DFT results

We ran r2SCAN+rVV10 on non-crystalline B:H (45 at.% H, mass density 1.846 g cm⁻³) (remark: a learned potential made the glass) and found that its Young's modulus E is 172.932 GPa, its mean coordination number is 6.304, its average bond distance is 1.760 Å, its energy of formation from the elements is 0.090 eV/atom and its mean normal stress (positive in compression) is 19.136 GPa.
We ran r2SCAN+rVV10 on non-crystalline SiC0.163 (mass density 2.312 g cm⁻³) (remark: a learned potential made the glass) and found that its Young's modulus E is 127.114 GPa, its average bond distance is 2.259 Å, its energy of formation from the elements is 0.285 eV/atom and its mean normal stress (positive in compression) is -3.950 GPa.
When non-crystalline Si0.554N0.446:H (17 at.% H, mass density 2.351 g cm⁻³) is calculated with r2SCAN+rVV10 (remark: a learned potential made the glass), the Young's modulus E is 135.325 GPa, the average bond distance is 1.876 Å, the energy of formation from the elements is -0.604 eV/atom and the mean normal stress (positive in compression) is -2.332 GPa.
We ran r2SCAN+rVV10 on non-crystalline C:H (18 at.% H, mass density 1.945 g cm⁻³) (remark: a learned potential made the glass) and found that its Young's modulus E is 188.708 GPa, its mean coordination number is 3.112, its average bond distance is 1.440 Å, its energy of formation from the elements is 0.370 eV/atom and its mean normal stress (positive in compression) is -0.359 GPa.
When amorphous C34Si34H32 at 2.197 g/cm³ is calculated with r2SCAN+rVV10 (remark: a learned potential made the glass), the Young's modulus E is 147.844 GPa, the average bond distance is 1.903 Å, the energy of formation from the elements is 0.027 eV/atom and the mean normal stress (positive in compression) is -2.723 GPa.
When amorphous B76N24 at 2.865 g/cm³ is calculated with r2SCAN+rVV10 (remark: a learned potential made the glass), the Young's modulus E is 485.904 GPa, the mean coordination number is 4.883, the average bond distance is 1.688 Å, the energy of formation from the elements is -0.240 eV/atom and the mean normal stress (positive in compression) is 7.271 GPa.
When non-crystalline C:H (14 at.% H, mass density 2.292 g cm⁻³) is calculated with r2SCAN+rVV10 (remark: a learned potential made the glass), the Young's modulus E is 270.296 GPa, the mean coordination number is 3.223, the average bond distance is 1.460 Å, the energy of formation from the elements is 0.477 eV/atom and the mean normal stress (positive in compression) is 4.002 GPa.
We ran r2SCAN+rVV10 on amorphous Si86N14 at 2.344 g/cm³ (remark: a learned potential made the glass) and found that its Young's modulus E is 122.926 GPa, its mean coordination number is 3.827, its average bond distance is 2.236 Å, its energy of formation from the elements is 0.009 eV/atom and its mean normal stress (positive in compression) is -1.501 GPa.
We ran r2SCAN+rVV10 on non-crystalline Si:H (19 at.% H, mass density 2.066 g cm⁻³) (remark: a learned potential made the glass) and found that its Young's modulus E is 84.796 GPa, its mean coordination number is 3.986, its average bond distance is 2.357 Å, its energy of formation from the elements is 0.231 eV/atom and its mean normal stress (positive in compression) is -0.075 GPa.
When amorphous Si77N11H7O5 at 2.529 g/cm³ is calculated with r2SCAN+rVV10 (remark: a learned potential made the glass), the Young's modulus E is 118.264 GPa, the average bond distance is 2.186 Å, the energy of formation from the elements is -0.139 eV/atom and the mean normal stress (positive in compression) is 3.780 GPa.
When non-crystalline Si:H (18 at.% H, mass density 2.341 g cm⁻³) is calculated with r2SCAN+rVV10 (remark: a learned potential made the glass), the Young's modulus E is 101.266 GPa, the mean coordination number is 4.026, the average bond distance is 2.326 Å, the energy of formation from the elements is 0.256 eV/atom and the mean normal stress (positive in compression) is 4.883 GPa.
We ran r2SCAN+rVV10 on non-crystalline Si0.104B0.649N0.247:H (23 at.% H, mass density 1.718 g cm⁻³) (remark: a learned potential made the glass) and found that its Young's modulus E is 91.707 GPa, its mean coordination number is 4.288, its average bond distance is 1.723 Å, its energy of formation from the elements is -0.287 eV/atom and its mean normal stress (positive in compression) is -1.612 GPa.
When amorphous C69Si16N15 at 3.260 g/cm³ is calculated with r2SCAN+rVV10 (remark: a learned potential made the glass), the Young's modulus E is 503.235 GPa, the mean coordination number is 3.700, the average bond distance is 1.617 Å, the energy of formation from the elements is 0.268 eV/atom and the mean normal stress (positive in compression) is 15.774 GPa.
We ran r2SCAN+rVV10 on non-crystalline Si0.482C0.365N0.153:H (15 at.% H, mass density 2.603 g cm⁻³) (remark: a learned potential made the glass) and found that its Young's modulus E is 232.481 GPa, its average bond distance is 1.880 Å, its energy of formation from the elements is -0.172 eV/atom and its mean normal stress (positive in compression) is -5.687 GPa.
When non-crystalline C:H (5 at.% H, mass density 3.254 g cm⁻³) is calculated with r2SCAN+rVV10 (remark: a learned potential made the glass), the Young's modulus E is 814.031 GPa, the mean coordination number is 3.818, the average bond distance is 1.516 Å, the energy of formation from the elements is 0.591 eV/atom and the mean normal stress (positive in compression) is 19.890 GPa.
We ran r2SCAN+rVV10 on amorphous Si86B14 at 2.199 g/cm³ (remark: a learned potential made the glass) and found that its Young's modulus E is 113.413 GPa, its average bond distance is 2.284 Å, its energy of formation from the elements is 0.314 eV/atom and its mean normal stress (positive in compression) is -3.035 GPa.
When non-crystalline B0.886N0.114:H (21 at.% H, mass density 2.498 g cm⁻³) is calculated with r2SCAN+rVV10 (remark: a learned potential made the glass), the Young's modulus E is 364.321 GPa, the mean coordination number is 5.640, the average bond distance is 1.721 Å, the energy of formation from the elements is 0.055 eV/atom and the mean normal stress (positive in compression) is 21.032 GPa.
When non-crystalline Si0.923N0.077:H (22 at.% H, mass density 1.981 g cm⁻³) is calculated with r2SCAN+rVV10 (remark: a learned potential made the glass), the Young's modulus E is 70.166 GPa, the mean coordination number is 3.900, the average bond distance is 2.288 Å, the energy of formation from the elements is 0.120 eV/atom and the mean normal stress (positive in compression) is -0.012 GPa.
We ran r2SCAN+rVV10 on non-crystalline SiN0.316 (mass density 2.463 g cm⁻³) (remark: a learned potential made the glass) and found that its Young's modulus E is 144.740 GPa, its mean coordination number is 3.733, its average bond distance is 2.128 Å, its energy of formation from the elements is -0.238 eV/atom and its mean normal stress (positive in compression) is -1.148 GPa.
We ran r2SCAN+rVV10 on non-crystalline silicon-boron-oxygen (28 at.% Si, 66 at.% B and 6 at.% O, mass density 2.515 g cm⁻³) (remark: a learned potential made the glass) and found that its Young's modulus E is 214.421 GPa, its mean coordination number is 5.037, its average bond distance is 1.894 Å, its energy of formation from the elements is 0.062 eV/atom and its mean normal stress (positive in compression) is 0.581 GPa.
We ran r2SCAN+rVV10 on non-crystalline C:H (49 at.% H, mass density 2.168 g cm⁻³) (remark: a learned potential made the glass) and found that its Young's modulus E is 234.613 GPa, its mean coordination number is 3.758, its average bond distance is 1.499 Å, its energy of formation from the elements is 0.164 eV/atom and its mean normal stress (positive in compression) is 24.100 GPa.
When non-crystalline C:H (17 at.% H, mass density 1.898 g cm⁻³) is calculated with r2SCAN+rVV10 (remark: a learned potential made the glass), the Young's modulus E is 168.178 GPa, the mean coordination number is 3.101, the average bond distance is 1.440 Å, the energy of formation from the elements is 0.396 eV/atom and the mean normal stress (positive in compression) is -1.744 GPa.
We ran r2SCAN+rVV10 on non-crystalline SiC0.203N0.149 (mass density 2.215 g cm⁻³) (remark: a learned potential made the glass) and found that its Young's modulus E is 116.040 GPa, its average bond distance is 2.148 Å, its energy of formation from the elements is 0.113 eV/atom and its mean normal stress (positive in compression) is -5.778 GPa.
We ran r2SCAN+rVV10 on non-crystalline silicon-carbon-oxygen (28 at.% Si, 65 at.% C and 7 at.% O, mass density 2.133 g cm⁻³) (remark: a learned potential made the glass) and found that its Young's modulus E is 141.829 GPa, its average bond distance is 1.727 Å, its energy of formation from the elements is 0.230 eV/atom and its mean normal stress (positive in compression) is -2.547 GPa.